Computed values

| Compound | Space group | Case | Functional | Remark | Result |
|---|---|---|---|---|---|
| surface reaction CHNH* → HCN* + H* on the Ni-terminated δ-Ni2Si(100) surface (axes b < a < c) | - | - | harmonic transition-state theory on RPBE//rev-vdW-DF2 | - | log10 of the forward rate constant in s⁻¹ (200 °C) 0.2; log10 of the forward rate constant in s⁻¹ (300 °C) 2.6; log10 of the forward rate constant in s⁻¹ (400 °C) 4.3; log10 of the backward rate constant in s⁻¹ (300 °C, per site at unit coverages) 4.5 |
| gaseous IrClBr | - | name: bromochloroiridium | ωB97M-V//ωB97X-D3(BJ) | a ground state's spin is unsure | change in the cation's energy on relaxing from the neutral's geometry -0.02 eV |
| SiClOCH3 adsorbed on Si-terminated NbSi2(10-12) | - | - | rev-vdW-DF2 | - | Si-Cl bond length within the adsorbate 2.08 Å |
| hcp Co | P63/mmc, #194 | substitutional Mg atom | DFT (PBEsol) | the same calculation in RPBE missed its lab check | lowest principal value of the elastic dipole (positive if it expands the crystal) 6.5 eV; middle principal value of the elastic dipole (positive if it expands the crystal) 6.5 eV; highest principal value of the elastic dipole (positive if it expands the crystal) 7.7 eV |
| gas-phase dissociative electron attachment e⁻ + ZrCl2(NMe2)2 → ZrCl2(NMe2) + NMe2⁻ | - | - | PBE0-D3(BJ)//ωB97X-D3(BJ) | not checked against measurements | thermochemical threshold energy at 0 K 3.28 eV |
| ligand exchange [TaO(OH)3(H2O)2] + C2H6O2 → [Ta(C2H4O2)(OH)3(H2O)] + 2 H2O in water | - | ligand, in any protonation state: ethylene glycol | LC-ωPBE-D3(BJ)/SMD//B3LYP-D4 with no outer waters | not checked against measurements, and ωB97M-V/SMD's mean absolute error on binding constants is 8.1 log units | log10 of the equilibrium constant at 25 °C 5.7 |
| InGaZnO4 in the amorphous state | - | Zn atom (bonded to 4 O; 3.09 Å from the defect) at interstitial H (charge +1; as a hydroxyl; nearest metals Ga at 2.5 Å, Zn at 2.6 Å, Zn at 2.7 Å, In at 2.7 Å and Zn at 3.1 Å) | LAK on r²SCAN geometries | such values missed their lab check; a learned potential made the glass | quadrupole coupling C_Q of ⁶⁷Zn 17.5 MHz |
| fluorosilicate glass (SiOF) with 7% F (modelled as Si36F8O68) | - | reaction Si-F + HBr → Si-Br + HF of one molecule with one Si-F bond, mean over 3 typical bonds | r²SCAN+rVV10 | this method missed its lab check on reaction energies; the glass is a bond-switching model | reaction energy (from the free gas and the empty glass, with the by-product removed to the gas, negative if favourable) 0.78 eV |